DFT results

- Y3Au4Al2 (space group Amm2): DFT-r2SCAN formation energy from the elements -0.88 eV atom⁻¹
- indium(III) nitrate (space group Cc): DFT-r2SCAN electron effective mass at 5° from the c axis 5.4 m_0, electron effective mass at 5° from the normal to the bc plane 36 m_0
- Zr₃Ir₂In₃ (space group P-62m): DFT-r2SCAN reflectivity for light of wavelength 450 nm 53 %, reflectivity for light of wavelength 550 nm 59 %, reflectivity for light of wavelength 633 nm 57 %, reflectivity for light of wavelength 650 nm 58 %
- C₁₃H₁₄FeO₅ (space group P-1): r2SCAN+rVV10 shifted to the HSE06 gap principal refractive index at 589 nm (22° from a) 1.73, n(589 nm) at 37° from c 1.76, n(589 nm) at 55° from c 1.84
- zinc dichloride (space group P2₁/c): r2SCAN+rVV10 energy spacing of the two uppermost valence bands 0.00 eV
- YAuOS (space group P2221): DFT-r2SCAN effective mass of electrons 1.00 m_0
- ScAg₄Sn (space group P6/mmm): DFT-r2SCAN density of states at the Fermi level with spin-orbit coupling 0.33 per eV per atom
- Sr₄Ag₃Al (space group Pmm2): DFT-r2SCAN DOS(E_F) 0.75 per eV per atom
- Sc₂RuGeSi (space group C2/m): DFT-r2SCAN ħω_p (intraband, unscreened) 2.07 eV, unscreened plasma energy (minimum over polarisation directions) 1.64 eV, lowest-energy plasmon 17.65 eV, α_s (opaque sample) 51 %, visible light transmittance of a 10 nm film 28 %, hyperbolic bandwidth 0.00 eV
- LiSiON (space group Pca2₁): DFT-r2SCAN energy spacing of the two uppermost valence bands 0.00 eV
- In8Sn2Bi (space group C2/m): DFT-r2SCAN volumetric mass density 7.39 g/cm3
- Ti₃Cu₂Ga₄ (space group C2/m): DFT-r2SCAN occupation n_4p per Ga atom 2.6, occupied Ga 4p band center relative to the Fermi level -3.40 eV
- FeNi₃ (space group P-6m2): DFT-r2SCAN mean net atomic charge of Fe from Bader analysis 0.25 e, mean net atomic charge of Ni from Bader analysis -0.08 e
- Rb₂MgVBr₆ (space group R-3m): r2SCAN+U+rVV10 mean net atomic charge of Rb from Bader analysis 0.88 e, mean net atomic charge of Mg from Bader analysis 1.72 e, mean net atomic charge of V from Bader analysis 1.35 e, mean net atomic charge of Br from Bader analysis -0.80 e
- Cs₂Na₂CeSe₄ (space group C2/m): r2SCAN+rVV10 energy spacing of the two uppermost valence bands 0.04 eV
- Tl₃Cr₂NpSe₆ (space group C2/m): r2SCAN+rVV10 mean atoms-in-molecules (AIM) basin volume for Tl 28.9 Å³, mean atoms-in-molecules (AIM) basin volume for Cr 11.4 Å³, mean atoms-in-molecules (AIM) basin volume for Np 20.9 Å³, mean atoms-in-molecules (AIM) basin volume for Se 28.6 Å³
- Mg2ZrZn6 (space group P6/mmm): DFT-r2SCAN ρ × λ (worst axis) 13.9 ×10⁻¹⁶ Ω m²
- Cs₂AgCl₂F₂ (space group Cmce): DFT-HSE06 calculated E_g (direct) 2.87 eV
- Mn₂TaSi (space group Fm-3m): DFT-r2SCAN reflectivity for light of wavelength 450 nm 57 %, reflectivity for light of wavelength 550 nm 55 %, reflectivity for light of wavelength 633 nm 51 %, reflectivity for light of wavelength 650 nm 51 %
- La₂RhTl₈ (space group P4/mmm): DFT-r2SCAN closest Rh–Tl contact distance 2.85 Å, d_NN(Tl–Tl) 3.03 Å, closest La–Tl contact distance 3.36 Å
- Nb₃Cr₂Ru (space group P4/mmm): DFT-r2SCAN interband contribution to ε_2 at 0.5 eV 59, interband contribution to ε_2 at 0.75 eV 30, interband contribution to ε_2 at 1 eV 29, interband contribution to ε_2 at 1.25 eV 33, interband contribution to ε_2 at 1.5 eV 34, interband contribution to ε_2 at 2 eV 37
- Sc₂MgZrO (space group P4/mmm): DFT-r2SCAN closest Sc–O contact distance 2.22 Å, closest Zr–O contact distance 2.28 Å, closest Mg–Zr contact distance 3.14 Å
- CdTiO3 (space group Pmc21): DFT-r2SCAN electron effective mass along a 1.1 m_0, c-axis electron effective mass 1.4 m_0, effective electron mass in the b direction 1.4 m_0
- strontium tin oxide (space group P2₁/m): DFT-r2SCAN incompressibility 64 GPa